Simulation summary

optB88-vdW//rev-vdW-DF2 predicts that AlF3* dissociation to AlF2* + F* at the (211) surface of rhodium (remark: this method puts whole depositions too far uphill) has a ΔEr (each adsorbed species calculated separately) of 0.58 eV.
r²SCAN+rVV10//rev-vdW-DF2 gives the CH3NH2* → CH3* + NH2* step on the Si-terminated PtSi(011) surface, indexed with b < a < c (remark: not checked against measurements) a ΔEr (each adsorbed species calculated separately) of -1.47 eV.
r²SCAN+rVV10//rev-vdW-DF2 gives the reaction AlH3F* → AlH2F* + H* on Al-terminated RuAl(100) (remark: this method puts whole depositions too far uphill) a ΔEr (each adsorbed species calculated separately) of 0.79 eV.
rev-vdW-DF2//r²SCAN+rVV10 gives the reaction Ta(NMe2)5 → Ta(NMe2)4* + NMe2* (with further changes of bonds; Ta(NMe2)5 = pentakis(dimethylamido)tantalum) on Cu2O(100) with a bridging OH density of 5.6 nm⁻², as a model of the native oxide on Cu (surface cell area 1.43 nm²) (remark: not checked against measurements; other bonds change too) a ΔEr for forming the adsorbed products from the non-interacting reactants, with the surface annealed of -1.64 eV.
r²SCAN+rVV10 predicts that the etch step (*Si)GeCl3 → *SiCl + GeCl2(g) (GeCl2 leaving; once the site has reacted with 2 Cl2) on Si0.5Ge0.5(100)-(2×1), with one Cl on each dimer atom (bonded neighbors of one Ge in the initial state: Cl (2.17 Å), Cl (2.17 Å), Cl (2.17 Å), Si (2.52 Å), lateral cell area 1.22 nm²) (remark: this method missed its lab check on desorption; includes the strain of a crowded layer; one random arrangement of the alloy) has a reaction energy to the separated products of -0.13 eV and a desorption energy (E_des) of the gas-phase product of 0.38 eV.
r²SCAN+rVV10 gives the reaction SiHCl(g) → SiHCl* (addition to dangling bonds; the Si atom bridges the two sites) at the two atoms of the upper terrace's last dimer (bare Si and bare Si) on Si(001)-(2×1):H surface with SB steps of the rebonded type, bare only at the reaction site (4.73 nm² supercell) (remark: not checked against measurements) an energy of reaction, from isolated reactants to product of -3.39 eV.
rev-vdW-DF2 gives the splitting of adsorbed TaNCl3 into adsorbed TaNCl2 and one chlorine adatom on the nitrogen-terminated (10-11) plane of epsilon-phase TaN (remark: this method puts whole depositions too far uphill) a ΔEr (each adsorbed species calculated separately) of -0.69 eV.
RPBE//rev-vdW-DF2 predicts that the reaction AlHF* → AlH* + F* on Al-terminated Al3Ti(110) (remark: this method puts whole depositions too far uphill) has a ΔEr (each adsorbed species calculated separately) of 0.42 eV.
r²SCAN on r²SCAN+rVV10 geometries gives the reaction Si-O + HCl → Si-Cl + H-O of one molecule with one Si-O bond in CH2-bridged OSG (SiCOH) with CH2 at 25% of the bridging sites (modeled as Si32C16O48H32) (for one 1.63 Å Si–O bond selected for low transition-state energy, attacked Si coordinated by 3 O and 1 C, leaving O by 2 Si, Si–O–Si angle 130°) (remark: the same calculation in r2SCAN+rVV10 missed its lab check on reaction energies; the glass is a bond-switching model; the attacked bond doesn't fully break) a reaction energy relative to the gas-phase molecule and the pristine glass (negative = exothermic) of 0.79 eV.
rev-vdW-DF2//r²SCAN+rVV10 gives the reaction C2H5O* → C2H5* + O* at a full inhibitor layer of ethanol (bound by EtOH → C2H5O* + ½ H2; 5.7 per nm²) on clean ruthenium (0001) surface (surface cell area 1.57 nm²) (remark: r2SCAN+rVV10 missed its lab check on layers' densities and losses; the products may lie far above their lowest places; the reference surface relaxed to a lower form) a ΔE_rxn to the adsorbed products of 0.35 eV.
optB88-vdW//rev-vdW-DF2 gives Ir(CH2CHCH2)2* → Ir(CH2CHCH2)* + CH2CHCH2* on Ir(211) (remark: this method puts whole depositions too far uphill) a ΔEr (each adsorbed species calculated separately) of -0.69 eV.
r²SCAN+rVV10//rev-vdW-DF2 predicts that the surface reaction OH(ads) → H(ads) + O(ads) on Al/Rh-terminated RhAl(110) (remark: not checked against measurements) has a ΔEr (each adsorbed species calculated separately) of -0.43 eV.
rev-vdW-DF2 predicts that CH2C(C)O* dissociation into CH2CO* and C* on Pt(111) (remark: not checked against measurements) has a ΔEr (each adsorbed species calculated separately) of -0.34 eV.
optB88-vdW//rev-vdW-DF2 predicts that MoCl4* + SiH3* → MoCl3* + SiH3Cl* on tetragonal MoSi2(112) (Si termination) (remark: this method puts whole depositions too far uphill) has a ΔEr (each adsorbed species calculated separately) of -0.81 eV.
RPBE//rev-vdW-DF2 gives the reaction CHCCHCHCC* + O* → CCCHCHCC* + OH* on Mo(111) (remark: not checked against measurements) a ΔEr (each adsorbed species calculated separately) of 0.15 eV.
optB88-vdW//rev-vdW-DF2 predicts that the reaction Mo(N(CH3)2)(NH3)* → Mo(N(CH3)2)* + NH3* on Mo/N-terminated β-Mo2N(001) (remark: this method puts whole depositions too far uphill; the program warned about an electronic state) has a ΔEr (each adsorbed species calculated separately) of 0.07 eV.
r²SCAN+rVV10//rev-vdW-DF2 predicts that the reaction AlH2I* → AlH2* + I* on Al/Ir-terminated IrAl(110) (remark: this method puts whole depositions too far uphill; a bond is so stretched that an adsorbate may be little more than its pieces) has a ΔEr (each adsorbed species calculated separately) of 0.05 eV.
ωB97M-V//r²SCAN+rVV10 gives the reaction Ru(dmbd)(CO)2* + H2 → Ru(dmbd)(CO)2(H2) (which leaves the surface) on Ru(dmbd)(CO)2* on a-HfO2 (6.7 OH per nm²), formed via Ru(dmbd)(CO)3 → Ru(dmbd)(CO)2* + CO (surface cell area 1.19 nm²) (remark: not checked against measurements; one patch of a glass that a learned potential made; the precursor's own reaction is doubtful; the reference surface relaxed to a lower form) a reaction energy to the adsorbed products, relative to the separated reactants of -0.26 eV, a ΔE, separated reactants → separated products of 0.87 eV and a product desorption energy of 1.13 eV.
r²SCAN+rVV10//rev-vdW-DF2 predicts that the elementary step SiF2* + * → SiF* + F* on CoSi2(111) with Si termination (remark: not checked against measurements) has a ΔEr (each adsorbed species calculated separately) of 0.12 eV.
RPBE//rev-vdW-DF2 gives the elementary step CH2CHCH2* → CH2CHCH* + H* on the Ni-terminated (100) surface of δ-Ni2Si (axes b < a < c) (remark: not checked against measurements) a ΔEr (each adsorbed species calculated separately) of 0.73 eV.
optB88-vdW//rev-vdW-DF2 predicts that the reaction acac* → CH3C(O)CHC(CH2)O* + H* on Ni(111) (acac: acetylacetonate) (remark: not checked against measurements) has a ΔEr (each adsorbed species calculated separately) of 0.00 eV.
ωB97M-V//r²SCAN+rVV10 gives the reaction N-H* + SiH3Cl → N-SiH3* + HCl on non-crystalline Si3N4 with 4.3 surface NH2 and 4.3 surface NH per square nanometer (surface cell area 1.16 nm²) (remark: not checked against measurements; its edge-sharing tetrahedra may be unusually reactive; one patch of a glass that a learned potential made; the slab has a lower form) a ΔE, separated reactants → separated products of 0.13 eV.
rev-vdW-DF2 gives the formation of CH2* and adsorbed atomic carbon from CH2C* on Ru/Si-terminated RuSi(110) (structure type CsCl) (remark: not checked against measurements) a ΔEr (each adsorbed species calculated separately) of 1.28 eV.
optB88-vdW//rev-vdW-DF2 gives the reaction SiCl3I* → SiCl2I* + Cl* on Si-terminated C49-TiSi2(021) (axes a < c < b) (remark: not checked against measurements; the surface itself rearranges; a bond is so stretched that an adsorbate may be little more than its pieces) a ΔEr (each adsorbed species calculated separately) of -1.22 eV.
optB88-vdW//rev-vdW-DF2 predicts that the reaction Al(C2H5)3* + TiCpCl3* → Al(C2H5)3Cl* + TiCpCl2* on Al-terminated γ-TiAl(110) (remark: this method puts whole depositions too far uphill) has a ΔEr (each adsorbed species calculated separately) of -0.87 eV.
rev-vdW-DF2//r²SCAN+rVV10 predicts that the etch step (*O)2Si(CH3)2 + HF(g) → (*O)2SiF(CH3) + CH4(g) (HF replacing CH3) on non-crystalline SiO2 carrying 4.1 Si-CH3 moieties per nm² (Si site with initial bond lengths Si-O 1.64, 1.65 Å and Si-C 1.84, 1.85 Å, breaking the 1.84 Å bond, 1.45 nm² cell) (remark: not checked against measurements; may include the release of crowding strain; one patch of a glass that a learned potential made; one site of one small amorphous model) has an E(separated products) − E(separated reactants) of -2.22 eV, an adsorbed product complex energy with respect to the isolated reactants of -2.29 eV and a desorption energy of the gas-phase product of 0.07 eV.
RPBE//rev-vdW-DF2 gives the reaction cyclo[C(CH2CH3)(SiI3)CHCHCHCH]* → (EtCp)* + SiI3* on Si-terminated IrSi(011) (axes b < a < c) (remark: not checked against measurements) a ΔEr (each adsorbed species calculated separately) of -1.22 eV.
rev-vdW-DF2//r²SCAN+rVV10 predicts that the reaction N-H* + Hf(NMe2)4 → N-Hf(NMe2)3* + HNMe2 (Hf(NMe2)4 = tetrakis(dimethylamido)hafnium) on NH-terminated TiN(111) (a full NH monolayer on the sites of the next N layer) (surface cell area 0.93 nm²) (remark: not checked against measurements; includes a surface proton's move; the gaseous product is hardly bound there) has a reaction energy to the adsorbed products, relative to the separated reactants of -0.02 eV.
HSE06-D3(BJ)//r²SCAN+rVV10 predicts that the reaction O-H* + O-Hf(NEtMe)3* → (O)2Hf(NEtMe)2* + HNEtMe (later ligand exchange; following O-H* + Hf(NEtMe)4 → O-Hf(NEtMe)3* + HNEtMe; the grafted Hf is bonded to two O of the surface) on hydroxylated monoclinic ZrO2(-111), with 4.5 bridging OH per nm² (1.33 nm² cell) (remark: not checked against measurements) has a reaction energy to the separated products at the best site found of 0.95 eV and a ΔE_rxn (adsorbed products, before desorption) of 0.94 eV.
HSE06-D3(BJ)//r²SCAN+rVV10 gives the reaction H* + H* → H2(g) (recombinative desorption) at the two atoms of one dimer (Si-H and Si-H) on H-covered Si0.25Ge0.75(001)-2×1, strained to the lattice of Si (−3.0%) (2.36 nm² cell) (remark: not checked against measurements; one random arrangement of the alloy) a reaction energy to the separated products of 2.15 eV, a ΔE_rxn (adsorbed products, before desorption) of 2.07 eV and an E_des of the gaseous product of 0.08 eV.
rev-vdW-DF2 gives the reaction Al(CH3CH(CH2)CH3)I* → AlI* + CH3CH(CH2)CH3* on Al-terminated Al3Ta(110) (remark: this method puts whole depositions too far uphill; the surface itself rearranges) a ΔEr (each adsorbed species calculated separately) of 0.58 eV.
r²SCAN+rVV10 predicts that the reaction B-N + HF → B-F + H-N of one molecule with one B-N bond in amorphous BN with sp² bonding (at one 1.51 Å bond selected for low product energy, attacked B coordinated by 3 N, leaving N by 3 B, B–N–B angles of 105° and 135° to the breaking bond) (remark: this method missed its lab check on reaction energies; the glass is a bond-switching model; the molecule splits at another bond first) has a reaction energy relative to the gas-phase molecule and the pristine glass (negative = exothermic) of -3.80 eV.